Simulation summary

- RP Ba3Hf2O7, (001) film at +2% biaxial strain, space group Cmcm: LDA (remark: not checked against measurements; functionals give different space groups) strain energy referenced to the fully relaxed, stress-free cell 140.3 meV per formula unit, ⟨σ∥⟩ (tension positive) 5.8 GPa
- anatase TiO2, (112) film at -1% biaxial strain, space group C2/c: r²SCAN+rVV10 (remark: not checked against measurements) strain energy referenced to the fully relaxed, stress-free cell 5.0 meV per formula unit, ⟨σ∥⟩ (tension positive) -2.4 GPa
- perovskite compound LaAlO3, (001) film at -1% biaxial strain, space group I4/mcm: LDA (remark: not checked against measurements) strain energy referenced to the fully relaxed, stress-free cell 8.2 meV per formula unit, ⟨σ∥⟩ (tension positive) -3.2 GPa
- rutile-type TiO2 with 1 Al and 1 Ta substituted on the Ti sublattice per 8-formula-unit cell, lowest arrangement found, (110) film at +2% biaxial strain, space group P1: LDA (remark: not checked against measurements; for one orientation of the dopants) strain energy referenced to the fully relaxed, stress-free cell 42.2 meV per formula unit, ⟨σ∥⟩ (tension positive) 9.9 GPa
- perovskite compound BaTiO3, (001) film at +2% biaxial strain, space group Amm2: r²SCAN+rVV10 (remark: not checked against measurements) strain energy referenced to the fully relaxed, stress-free cell 17.1 meV per formula unit, ⟨σ∥⟩ (tension positive) 2.3 GPa
- rutile TiO2 with 2 Al for Ti and 1 O vacancy in 8 formula units, lowest arrangement found, (101) film at -1% biaxial strain, space group P1: PBEsol (remark: not checked against measurements) strain energy referenced to the fully relaxed, stress-free cell 6.0 meV per formula unit, ⟨σ∥⟩ (tension positive) -3.3 GPa
- RP Ba2ZrO4, (001) film at -2% biaxial strain, space group Cmce: LDA (remark: not checked against measurements) strain energy referenced to the fully relaxed, stress-free cell 75.9 meV per formula unit, ⟨σ∥⟩ (tension positive) -5.2 GPa
- perovskite SrTiO3, (001) film clamped to the lattice of SrNbO3, space group Ima2: LDA (remark: not checked against measurements) strain energy referenced to the fully relaxed, stress-free cell 89.3 meV per formula unit, ⟨σ∥⟩ (tension positive) 6.9 GPa, biaxial strain (positive = tensile) 3.19 %
- perovskite compound BaTiO3, (110) film clamped to the lattice of SrRuO3, space group Amm2: r²SCAN+rVV10 (remark: not checked against measurements) strain energy referenced to the fully relaxed, stress-free cell 67.9 meV per formula unit, ⟨σ∥⟩ (tension positive) -8.1 GPa, biaxial strain (positive = tensile) -2.40 %
- MgO in the rock-salt structure, (111) film clamped to the lattice of NbN, space group R-3m: LDA (remark: not checked against measurements) strain energy referenced to the fully relaxed, stress-free cell 95.5 meV per formula unit, ⟨σ∥⟩ (tension positive) 16.5 GPa, biaxial strain (positive = tensile) 4.72 %
- rutile-structured TiO2 with 1 aluminum substituted for titanium and 1 interstitially incorporated hydrogen per 8 formula units, lowest arrangement found, (001) film at 0% biaxial strain, space group P1: LDA (remark: not checked against measurements) strain energy referenced to the fully relaxed, stress-free cell 0.0 meV per formula unit, ⟨σ∥⟩ (tension positive) 0.0 GPa
- perovskite compound NaTaO3, (001) film at +3% biaxial strain, space group Cc: LDA (remark: not checked against measurements) strain energy referenced to the fully relaxed, stress-free cell 96.4 meV per formula unit, ⟨σ∥⟩ (tension positive) 7.7 GPa
- oxygen-deficient Al-doped rutile TiO2 (2 Ti-site Al and 1 O vacancy in 16 f.u.), lowest arrangement found, (100) film clamped to the lattice of RuO2, space group P1: PBEsol (remark: not checked against measurements; the rutile cell can't hold a distortion that may lower it) strain energy referenced to the fully relaxed, stress-free cell 79.9 meV per formula unit, ⟨σ∥⟩ (tension positive) 6.2 GPa, imposed in-plane lattice strain via the basal cell edge (+ = tensile) -2.48 %, in-plane strain ε∥ applied via c (> 0 for tension) 5.49 %
- oxygen-deficient Mg-doped rutile TiO2 (1 Ti-site Mg and 1 O vacancy in 8 f.u.), lowest arrangement found, (001) film at 0% biaxial strain, space group Cm: r²SCAN+rVV10 (remark: not checked against measurements) strain energy referenced to the fully relaxed, stress-free cell 0.0 meV per formula unit, ⟨σ∥⟩ (tension positive) 0.0 GPa
- perovskite compound CaZrO3, (001) film at -1% biaxial strain, space group P21/m: PBEsol (remark: not checked against measurements) strain energy referenced to the fully relaxed, stress-free cell 12.3 meV per formula unit, ⟨σ∥⟩ (tension positive) -3.2 GPa
- Ruddlesden-Popper Sr2TiO4, (001) film at -1% biaxial strain, space group I4/mmm: PBEsol (remark: not checked against measurements) strain energy referenced to the fully relaxed, stress-free cell 16.7 meV per formula unit, ⟨σ∥⟩ (tension positive) -2.9 GPa